| compound | space group | system | method | remark | electron work function [eV] | lab value |
|---|---|---|---|---|---|---|
| (10-10)-oriented Al5 Mn1 surface | #182 | 12.4-Å-thick slab | r2SCAN | doubtful | 4.1 | - |
| (10-11)-oriented Se2 Y3 surface | #167 | 14.2-Å-thick slab | PBEsol | - | 3.1 | - |
| (100)-oriented Al2 La1 Sc2 surface | #127 | 12.8-Å-thick slab | HISS+SOC | - | 4.0 | - |
| (110)-oriented Hf1 Ir2 Mn1 surface | #225 | 6.7-Å-thick slab | r2SCAN | - | 4.6 | - |
| (11-20)-oriented 2H-Au surface | - | 4.3-Å-thick slab | r2SCAN | doubtful: the k-mesh, or the interpolation on it, may be too coarse | 5.3 | Au (Fm-3m): work function 4.9 eV (293 K, typical value) |
| CaCu2Zn2 | I4/mmm | (100) surface, 8.2 Å film | r2SCAN | - | 3.7 | - |
| (101)-oriented Mo5 Nb4 Ti1 surface | #123 | 12.5-Å-thick slab | BEEF-vdW | - | 4.0 | - |
| (110)-oriented Au2 Mg1 Sn1 surface | #225 | 7.1-Å-thick slab | HSE06 | doubtful | 4.4 | - |
| Nb1 Pd8 | - | (100)-oriented film, slab thickness ca. 8 Å, Miller indices {110} referred to the underlying cubic lattice | r2SCAN | - | 4.7 | - |
| TiNiGe2 | P4/nmm | (101) surface, 10.1 Å film | r2SCAN+rVV10 | - | 4.9 | - |
| (0001)-oriented Ni3 Ta1 surface | #166 | 6.4-Å-thick slab | SCAN+rVV10 | - | 5.1 | - |
| (0001)-oriented Rh3 V1 surface | #194 | 10.7-Å-thick slab | HSE12 | - | 5.1 | - |
| SrAg2Zn2 | P4/nmm | (100) surface, 8.9 Å film | HISS | - | 3.4 | - |
| (11-20)-oriented Au3 Zn1 surface | #187 | 8.7-Å-thick slab | HSE06 | - | 4.6 | - |
| Fe3 Ga1 | - | (10-10)-oriented film, thickness ≈ 13 Å, Co substituted for the outermost Fe | PBEsol | - | 4.8 | - |
| (11-20)-oriented B1 Ga1 Mo2 surface | #194 | 6.2-Å-thick slab | r2SCAN | - | 4.1 | - |
| Cu5Sb | C2/m | (010) surface, 5.6 Å film | r2SCAN | - | 4.6 | - |
| MgY2Cu2 | P4/mbm | (100) surface, 7.6 Å film | PBEsol | - | 3.3 | - |
| (010)-oriented Ge2 Sc1 Y1 surface | #26 | 11.1-Å-thick slab | r2SCAN+D3(BJ)-ATM | - | 3.5 | - |
| F3 In1 Li1 | - | (001)-oriented film, ~13 Å thick, indexed on the ordered crystal's axes, outermost In replaced by Al | r2SCAN | - | 4.7 | - |
| Hf2RhAu3 | P4mm | (110) surface, 9.8 Å film | HISS | - | 4.7 | - |
| (10-11)-oriented Ni1 Si1 Ta1 surface | #166 | 6.6-Å-thick slab | MS-PBEl | - | 4.6 | - |
| (11-20)-oriented Al1 Cu7 surface | #166 | 5.2-Å-thick slab | HSE06 | - | 4.1 | - |
| (10-10)-oriented B1 P2 Ti6 surface | #189 | 22.6-Å-thick slab | r2SCAN | - | 3.9 | - |
| Ag1 F12 Sb2 | #2 | two-dimensional (2D) nanosheet, 1 layer thick | r2SCAN+D3(BJ) | - | 9.9 | - |
| NaMoF6 | Fm-3m | (001) surface, 12.5 Å film | PBEsol | - | 5.5 | - |
| (10-10)-oriented Al4 Ir1 Ni1 Rh2 surface | #166 | 4.8-Å-thick slab | HISS | - | 4.7 | - |
| Mn2Ga2Si | P-3m1 | (0001) surface, 10.0 Å film | rMS-RPBEl | - | 4.3 | - |
| (100)-oriented In1 Ir2 Nb2 surface | #127 | 7.7-Å-thick slab | r2SCAN | - | 4.2 | - |
| LaSc2Al3 | P4/mmm | (110) surface, 9.8 Å film | mBEEF | - | 3.1 | - |
| (010)-oriented Ag1 Ca6 Ga5 surface | #65 | 15.3-Å-thick slab | LDA | doubtful: the cells may differ in a second way, such as a distortion that only some of them made, so their differences needn't come from the stated change | 3.3 | - |
| (10-10)-oriented Bi4 Pt3 Te2 surface | #157 | 12.2-Å-thick slab | r2SCAN | - | 4.7 | - |